First-principles data

| crystal | space group | system | method | remark | result |
|---|---|---|---|---|---|
| reaction CH2NH* → CH2* + NH* on Ni-terminated δ-Ni2Si(100) (axes b < a < c) | - | - | r2SCAN+rVV10//rev-vdW-DF2 | the same calculation in rev-vdW-DF2 missed its lab check | forward barrier Ea,fwd, referenced to the adsorbed reactant 1.46 eV; energy of the activated complex relative to the reactant in the gas phase -0.35 eV |
| fragmentation of gaseous SiClI⁺ to SiI⁺ and a neutral Cl atom | - | - | ωB97M-V//ωB97X-D3(BJ) | not checked against measurements | energy change on dissociation at 0 K 2.36 eV |
| reaction SiN(C(CH3)(NCH3))(CH3)* → Me-amd* + Si* on Si-terminated IrSi(011) (axes b < a < c) | - | Me-amd: N,N'-dimethylacetamidinate | harmonic transition-state theory on rev-vdW-DF2 | this method missed its lab check on barriers | log10(kf/s⁻¹) at 200 °C 3.2; log10(kf/s⁻¹) at 300 °C 4.9; log10(kf/s⁻¹) at 400 °C 6.2; log10 of the site-normalized backward rate constant in s⁻¹ at unit coverages, 300 °C 7.6 |
| gas-phase ion-pair formation e⁻ + Mo(NMe2)4 → Mo(NMe2)3⁺ + NMe2⁻ + e⁻ | - | - | B2GP-PLYP-D3(BJ)//ωB97X-D3(BJ) | not checked against measurements; a ground state's spin is unsure | thermodynamic threshold energy at 0 K 8.18 eV |
| amorphous In-Ga-Zn oxide (In:Ga:Zn = 2:1:2) | - | O atom (bonded to 2 Ga and 2 Zn; to 2 Ga and 1 Zn without the defect; 2.89 Å from the defect) at an O vacancy (charge 0; the missing O was bonded to 1 In and 2 Ga; nearest metals Ga at 1.2 Å, In at 1.9 Å, Ga at 2.1 Å, Ga at 3.3 Å and Zn at 3.4 Å) | LAK on r2SCAN geometries | such values missed their lab check; a learned potential made the glass; it may ionize in a larger cell | electric quadrupole coupling constant C_Q of the O-17 nucleus -3.12 MHz |
| C adatom overlayer on Al/Co-terminated CoAl(110) | - | 0.91 nm² surface supercell | RPBE//rev-vdW-DF2 | not checked against measurements | E_f per adsorbate at 1.1 nm⁻² (average, referenced to CH4(g) and H2(g)) 1.95 eV; E_f per adsorbate at 4.4 nm⁻² (average, referenced to CH4(g) and H2(g)) 2.03 eV; E_f per adsorbate at 5.5 nm⁻² (average, referenced to CH4(g) and H2(g)) 2.29 eV; E_f per adsorbate at 6.6 nm⁻² (average, referenced to CH4(g) and H2(g)) 2.45 eV |
| o-HfO2 | Pca21 | N_O–V_O center, charge 0, spin 1/2, on the O site with 3 Hf at a mean 2.10 Å and the O site with 4 Hf at a mean 2.18 Å, about C1 symmetry, nucleus: O with 3 Hf at 2.04 to 2.13 Å, 3.23 Å from the atom with the most spin | hybrid DFT (HSE06) | the electron may be partly the host's own | principal component of A(¹⁷O) with the smallest absolute value -10.3 MHz; ¹⁷O HFC principal value Aii (second largest in magnitude) -10.4 MHz; principal component of A(¹⁷O) with the largest absolute value -22.0 MHz; core-polarisation term of the isotropic ¹⁷O HFCC 2.87 MHz |
| stepped Ir(211) with one Ir atom at a depth of 0.7 Å replaced by As | - | As displaced from the lattice site after relaxation | BEEF-vdW on rescaled rev-vdW-DF2 geometries | the same calculation in rev-vdW-DF2 missed its lab check on pure metals; metastable, as the impurity lies lower away from the site | substitution energy E_sub with AsH3 gas minus 3/2 H2 as the As reservoir and solid Ir as the Ir reservoir -1.07 eV; impurity segregation energy, E(this site) − E(same site type 4.6 Å deep) -1.86 eV |